- monoclinic BaCO3 [P21/m]: DFT (r2SCAN) formation energy per atom -2.46 eV atom⁻¹; vs expt.: BaCO3 (witherite, Pnma): formation enthalpy = -1216.3 kJ/mol (298 K)
- LiClF2 [C2/m]: PET-MAD-S 1.6+D3(BJ) (machine-learned potential) formation energy per atom -1.76 eV atom⁻¹
- PdP2O6 [Pmna]: hybrid DFT (HSE06) formation energy per atom -1.86 eV atom⁻¹
- CoInSi [P21/m]: DFT (PBEsol) formation energy per atom -0.27 eV atom⁻¹
- ordered Hg0.75Mg0.25S0.5Se0.5 [Cmm2]: PET-OMAD-S (machine-learned potential) formation energy per atom -0.46 eV atom⁻¹
- Y3SbS2 [Immm]: r2SCAN+D3(BJ) formation energy per atom -2.01 eV atom⁻¹
- Pd5Zn [Cmmm]: DFT-LDA (remark: doubtful: it includes the strain energy of another functional's geometry) formation energy per atom -0.22 eV atom⁻¹
- Cs2Ca2AsBi [P4mm]: PBEsol+D3(BJ) formation energy per atom -0.84 eV atom⁻¹
- NbCr2C2N [Amm2]: DFT (r2SCAN) formation energy per atom -0.26 eV atom⁻¹
- TiNb2Ir9 [P-3m1]: PET-OMAD-S (machine-learned potential) formation energy per atom -0.65 eV atom⁻¹
- V4GaSiN2 [P-6m2]: MS2 (remark: doubtful: it includes the strain energy of another functional's geometry) formation energy per atom -0.74 eV atom⁻¹
- ZnSnS3 [R-3]: DFT (PBEsol) formation energy per atom -0.50 eV atom⁻¹
- Sc2ZnSnO6 [R3]: MACE-MPA-0+D3(BJ) (machine-learned potential) formation energy per atom -2.73 eV atom⁻¹
- ordered Sn0.1Si0.9 [Imm2]: DFT-LDA formation energy per atom 0.05 eV atom⁻¹
- GaB3As3Sb [Cm]: hybrid DFT (HSE06) formation energy per atom 0.15 eV atom⁻¹
- Zr2RhNiCu2Al2 [P-4m2]: PET-OMat-S (machine-learned potential) formation energy per atom -0.56 eV atom⁻¹
- K2ThSnS4 [P2/m]: vdW-DF-cx (remark: doubtful: it includes the strain energy of another functional's geometry) formation energy per atom -1.51 eV atom⁻¹
- Sn3HgS4 [Cmmm]: DFT (r2SCAN) formation energy per atom -0.33 eV atom⁻¹
- Ge2BiSbTe5 [Cm]: DFT (PBEsol) formation energy per atom -0.08 eV atom⁻¹
- Ca2Au3Si [Pmm2]: DFT (PBEsol) formation energy per atom -0.68 eV atom⁻¹
- ordered In0.5Al0.5Sb0.25As0.75 [P-4m2]: DFT (PBEsol) formation energy per atom -0.24 eV atom⁻¹
- As2O2Se [I4/mmm]: hybrid DFT (HSE06) (remark: doubtful: it includes the strain energy of another functional's geometry) formation energy per atom -0.36 eV atom⁻¹
- ordered SnSe0.8Te0.2 [I4/mmm]: DFT-LDA (remark: doubtful: it includes the strain energy of another functional's geometry) formation energy per atom -0.39 eV atom⁻¹
- TiW2 [Fd-3m]: DFT (r2SCAN) formation energy per atom 0.04 eV atom⁻¹